Crystal  Space group  Theory  Computed band gap [eV]  measured
InBaLiSb₂  I4̄m2  r2SCAN+rVV10  0.31  -
PdSeS  C2/m  DFT-HSE06  0.20  PdSeS (PdS2 type): band gap = 0.65 eV
Mo2NCl7  P-1  DFT-HSE06  1.45  -
Cu₈Ni₄Sr  I4/mmm  DFT-r2SCAN  0.00  -